Calculated properties

monoclinic Ge₃Sn₅ (Cm) by DFT-r2SCAN → density of states within about 0.4 eV of the Fermi level 0.055 states/eV per atom
L12 Ni₃Fe (Pm3̄m), Cu_Fe, 1-in-8 replacement by RPBE → density of states within about 0.4 eV of the Fermi level 0.813 states/eV per atom, spin polarisation near the Fermi level -57.89 %, largest spin moment on one atom 2.983 μB
triclinic PdPtGe (P1), neutral Va_Pt (site 2 of 3), 27-atom host supercell by DFT-PBEsol → density of states within about 0.4 eV of the Fermi level 0.251 states/eV per atom
rhombohedral CrTiCN (R3m), W_Ti, +2% equibiaxial strain parallel to (0001), W doping level 14.3% by DFT-PBE (remark: not the ground state) → density of states within about 0.4 eV of the Fermi level 0.500 states/eV per atom, spin polarisation near the Fermi level 33.83 %, net spin moment of the cell 13.96 μB, largest spin moment on one atom 1.994 μB
Hf2Sn2S3TeSe4 (Pm) by PBE+D3(BJ) → density of states within about 0.4 eV of the Fermi level 0.211 states/eV per atom, energy of mixing from Hf2Sn2S3Se5 and Hf2Sn2S3Te5 in the Pm structure -5.767 meV/atom
trigonal GeSi₂C₂Sn (P3m1), N_C (site 4 of 4), 1-in-12 replacement by DFT-PBE → density of states within about 0.4 eV of the Fermi level 0.187 states/eV per atom
Zr2SSe2Te (P3m1), P substituting for Se (site 4 of 4), 1 in 12 by vdW-DF-cx (remark: doubtful) → density of states within about 0.4 eV of the Fermi level 0.465 states/eV per atom
trigonal Cu₂Al₃ (P3̄m1), Sn_Al (11-fold site), 5.56% Sn substitution by DFT-PBE → density of states within about 0.4 eV of the Fermi level 0.310 states/eV per atom
rhombohedral Fe₃Co (R3̄m), Ni_Co, 20% Ni substitution by DFT-PBE → density of states within about 0.4 eV of the Fermi level 0.768 states/eV per atom, spin polarisation near the Fermi level -20.25 %, net spin moment of the cell 45.01 μB, largest spin moment on one atom 2.507 μB
hexagonal TaWSe₄ (P6̄m2) by TPSS → density of states within about 0.4 eV of the Fermi level 0.366 states/eV per atom
monoclinic PdPtSi₂ (P2₁/m), Ag_Pt, 12.5% Ag substitution by AM05 → density of states within about 0.4 eV of the Fermi level 0.269 states/eV per atom
HfZr3TiN5 (Imm2) by RPBE → density of states within about 0.4 eV of the Fermi level 0.378 states/eV per atom, energy of mixing from HfZr4N5 and HfTi4N5 in the Immm structure 19.18 meV/atom
AlCu (P4/mmm), Ag substituting for Al, 1 in 16 by DFT-PBE → density of states within about 0.4 eV of the Fermi level 0.261 states/eV per atom
Ta2WMoP4 (Amm2), Te substituting for P (next to 1 Mo, 4 Ta and 1 W), 1 in 12 by r²SCAN+D3(BJ) → density of states within about 0.4 eV of the Fermi level 0.326 states/eV per atom
cubic Ti₆Ni₁₆Ge₇ (Fm3̄m), Hf_Ti, 1-in-6 replacement by DFT-r2SCAN → density of states within about 0.4 eV of the Fermi level 0.632 states/eV per atom
hexagonal W₄Mo₃N₇ (P6̄m2), Nb_Mo (site 2 of 2), 16.7% Nb substitution by BLYP → density of states within about 0.4 eV of the Fermi level 0.531 states/eV per atom